r²SCAN predicts that CuBeGaSe₃ (Cm, monoclinic) has a hole Fröhlich polaron binding energy of 25 meV and a Fröhlich binding energy for electrons of 9 meV.
r²SCAN predicts that BaGa₂Se₄ (Cccm, orthorhombic) has a hole Fröhlich polaron binding energy of 44 meV and a Fröhlich binding energy for electrons of 25 meV.